Simulation summary

Crystal & Space group & Functional & Result & measured \\
\hline
Sn$_{6}$PdLa$_{2}$ & Amm2 & r2SCAN meta-GGA & number of 5d electrons per lanthanum atom in filled states 2.2; occupied La 5d band centre relative to E$_{F}$ -2.14 eV; number of 4f electrons per lanthanum atom in filled states 0.1; occupied La 4f band centre relative to E$_{F}$ -1.51 eV; number of 4d electrons per palladium atom in filled states 9.3; occupied Pd 4d band centre relative to E$_{F}$ -3.64 eV & - \\
CoY & R$\bar{3}$m & r²SCAN+rVV10 & interband part of Im ε(ω) at a photon energy of 0.5 eV 34; interband part of Im ε(ω) at a photon energy of 0.75 eV 33; interband part of Im ε(ω) at a photon energy of 1 eV 34; interband part of Im ε(ω) at a photon energy of 1.25 eV 23; interband part of Im ε(ω) at a photon energy of 1.5 eV 20; interband part of Im ε(ω) at a photon energy of 2 eV 16 & - \\
Au$_{2}$CoSc$_{5}$ & Pbam & r2SCAN meta-GGA & plasma frequency 2.19 eV; Fermi velocity v$_{F}$ (rms) 2.53 ×10⁵ m/s; ρ$_{0}$ × λ 29.5 ×10⁻¹⁶ Ω m²; plasma frequency along the direction where it is lowest 1.58 eV; maximum Drude plasma frequency 2.70 eV; ρλ along the most favorable axis 25.7 ×10⁻¹⁶ Ω m² & - \\
Pd$_{3}$Ag$_{3}$Te$_{8}$ & R$\bar{3}$m & r²SCAN+rVV10 & zz component of the Pd electric-field-gradient tensor in its principal axis system -2.30 ×10²¹ V/m²; EFG asymmetry (Pd) 0.46; magnitude of the Pd quadrupole coupling constant 36.6 MHz; Pd NQR frequency ν$_{NQR}$ (highest line) 10.6 MHz & - \\
PaCuKTe$_{3}$ & Cmcm & r²SCAN+rVV10 shifted to the HSE06 gap & calculated blueshift of the absorption onset from the bandgap 0.25 eV; direct optical absorption onset E$_{onset}$ at 10 μm⁻¹ 3.03 eV; direct absorption coefficient at 589 nm 2.6 per μm; theoretical maximum power conversion efficiency of a 0.5 μm thick solar cell from direct absorption 17.8 % & - \\
C$_{16}$H$_{14}$BrCuN$_{2}$O & P$\bar{1}$ & r²SCAN+SOC & SOC-induced valence-band spin splitting 0.00 meV; k-linear spin-splitting coefficient of the valence band 0.00 eV Å; energy separation of the spin-split conduction bands 0.00 meV; CB spin-splitting coefficient α 0.00 eV Å & - \\
niggliite (SnPt) & - & r2SCAN meta-GGA & shear modulus of elasticity 48.1 GPa; E-modulus 130 GPa; Poisson's ratio σ 0.35; mass density 12.8 g/cm^3; B 145 GPa; universal anisotropy index A^U 1.5 & density 13.18 g/cm³ (niggliite, nickeline group) \\
In$_{5}$MgCa$_{4}$ & P4/mmm & r2SCAN meta-GGA & minimum magnesium–indium bond distance d$_{min}$ 3.11 Å; minimum calcium–indium bond distance d$_{min}$ 3.30 Å & - \\
In$_{2}$PbK$_{2}$O$_{6}$ & C2/m & HSE06 hybrid DFT & calculated bandgap energy 3.12 eV & - \\
antiperovskite InSc$_{3}$B & - & r2SCAN meta-GGA & optical dielectric constant (real part, 633 nm) 5.5; imaginary permittivity ε″ at 633 nm 11 & - \\
PdRhCo$_{3}$ & Cmcm & r2SCAN meta-GGA & number of 3d electrons per cobalt atom in filled states 7.7; occupied Co 3d band centre relative to E$_{F}$ -2.86 eV; number of 4d electrons per rhodium atom in filled states 8.4; occupied Rh 4d band centre relative to E$_{F}$ -2.81 eV; number of 4d electrons per palladium atom in filled states 9.3; occupied Pd 4d band centre relative to E$_{F}$ -3.32 eV & - \\
CsLiWO$_{4}$ (caesium lithium tungstate) & Cc & r²SCAN+SOC & r²SCAN bandgap including SOC 5.33 eV & - \\